Calculated properties

anatase-phase TiO₂ (space group I41/amd) with 1.56% of the Ti atoms replaced by Ta (4.6×10²⁰ cm⁻³), periodic dopants in charge state q = 0, undoped lattice parameters from r2SCAN, w/o SOC | LAK on r2SCAN geometries (remark: not checked against measurements) | free-electron density normalized to the dopant density (n/N_dop): 1
α-Ga₂O₃ (R-3c) with Zr/(Zr+Ga) = 6.25% (2.6×10²¹ cm⁻³), periodic dopants in charge state q = 0, undoped lattice parameters from r2SCAN, w/o SOC | HSE06 on r2SCAN geometries (remark: not checked against measurements; one dopant per cell can't show mixed charge states) | free-electron density normalized to the dopant density (n/N_dop): 1
Si-doped GaAlAs₂ (P-4m2, 3.12% of Ga sites substituted, 3.4×10²⁰ cm⁻³), atomically ordered alloy, neutral dopants on a regular lattice, r2SCAN cell of the dopant-free crystal, SOC off | r2SCAN meta-GGA (remark: not checked against measurements) | free-electron density normalized to the dopant density (n/N_dop): 1
In2O3 (Ia-3) with Br on 4.17% of the O sites (1.9×10²¹ cm⁻³), periodic array of neutral dopants, at the undoped r2SCAN lattice, no spin-orbit coupling | r2SCAN meta-GGA (remark: not checked against measurements) | free-electron density normalized to the dopant density (n/N_dop): 1
anatase-phase TiO₂ (space group I41/amd) with 0.781% of the O atoms replaced by Cl (4.6×10²⁰ cm⁻³), neutral dopants repeated periodically, r2SCAN lattice constants of the undoped host, site symmetry m (Cs), SOC neglected | LAK on r2SCAN geometries (remark: not checked against measurements; another form is close in energy, and other methods may prefer it) | free-electron density normalized to the dopant density (n/N_dop): 1
MgZnO2 (Pmc21) with Nb on 12.5% of the Mg sites (2.6×10²¹ cm⁻³), ordered alloy, periodic array of neutral dopants, at the undoped r2SCAN lattice, no spin-orbit coupling | LAK on r2SCAN geometries (remark: not checked against measurements; one dopant per cell can't show mixed charge states) | free-electron density normalized to the dopant density (n/N_dop): 1
InAlP₂ (P-4m2) with 3.12% Te substitution for P (6.8×10²⁰ cm⁻³), atomically ordered alloy, neutral dopants on a regular lattice, r2SCAN cell of the dopant-free crystal, SOC off | HSE06 on r2SCAN geometries (remark: not checked against measurements) | free-electron density normalized to the dopant density (n/N_dop): 1 | calculated host bandgap before doping: 2.267 eV
R3m-phase InGaZnO₄ doped on the O site at I/(I + O) = 2.78 at.% (1.4×10²¹ I atoms/cm³), layered host with Ga and Zn in separate planes, neutral periodic dopants, site surrounded by 1 Ga and 3 Zn, undoped r2SCAN lattice kept, no SOC | r2SCAN meta-GGA (remark: not checked against measurements) | free-electron density normalized to the dopant density (n/N_dop): 1
hexagonal wurtzite-phase CdS, space group P6₃mc (No. 186), with Br on 6.25% of the S sites (1.2×10^21 cm^-3), periodically repeated neutral impurity, at the pure host's r2SCAN+rVV10 lattice constants, SOC not included | r2SCAN meta-GGA (remark: not checked against measurements) | free-electron density normalized to the dopant density (n/N_dop): 1
hexagonal wurtzite-phase CdSe, space group P6₃mc (No. 186), with In on 6.25% of the Cd sites (1.1×10^21 cm^-3), periodically repeated neutral impurity, at the pure host's r2SCAN+rVV10 lattice constants, SOC not included | r2SCAN meta-GGA (remark: not checked against measurements) | free-electron density normalized to the dopant density (n/N_dop): 1
α-Ga₂O₃ (R-3c) with Si/(Si+Ga) = 3.12% (1.3×10²¹ cm⁻³), periodic dopants in charge state q = 0, undoped lattice parameters from r2SCAN, w/o SOC | r2SCAN meta-GGA (remark: not checked against measurements) | free-electron density normalized to the dopant density (n/N_dop): 1
MgZnO₂ (Pmc2₁) with 6.25% H substitution for O (2.6×10²¹ cm⁻³), ordered alloy, periodic array of neutral dopants, site beside 2 Mg and 2 Zn, at the undoped r2SCAN lattice, site symmetry m, no spin-orbit coupling | LAK on r2SCAN geometries (remark: not checked against measurements; another form is close in energy, and other methods may prefer it) | free-electron density normalized to the dopant density (n/N_dop): 1
R3m InGaZnO₄ with W substituted for 6.25% of the Zn atoms (7.7×10²⁰ cm⁻³), Ga–Zn layer-segregated crystal, periodically repeated neutral dopant, fixed undoped r2SCAN cell, 3m-symmetric site, no spin–orbit coupling | r2SCAN meta-GGA (remark: not checked against measurements; one dopant per cell can't show mixed charge states) | free-electron density normalized to the dopant density (n/N_dop): 2
Cl-substituted CdTe (F-43m, 1.56% Cl occupancy on the Te site, 2.3×10²⁰ cm⁻³), periodically repeated neutral impurity, at the pure host's r2SCAN+rVV10 lattice constants, SOC not included | r2SCAN meta-GGA (remark: not checked against measurements) | free-electron density normalized to the dopant density (n/N_dop): 1
R3m-phase InGaZnO₄ doped on the Zn site at Ti/(Ti + Zn) = 25 at.% (3.1×10²¹ Ti atoms/cm³), non-SOC calculation, crystal with distinct Ga and Zn layers, ordered array of charge-neutral dopants, local symmetry Cs, undoped lattice constants from r2SCAN | r2SCAN meta-GGA (remark: not checked against measurements; another form is close in energy, and other methods may prefer it; one dopant per cell can't show mixed charge states) | free-electron density normalized to the dopant density (n/N_dop): 1
Te-doped Si₃Ge (P-4m2, 3.12% of Ge sites substituted, 3.8×10²⁰ cm⁻³), atomically ordered alloy, neutral dopants on a regular lattice, r2SCAN cell of the dopant-free crystal, SOC off | r2SCAN meta-GGA (remark: not checked against measurements) | free-electron density normalized to the dopant density (n/N_dop): 2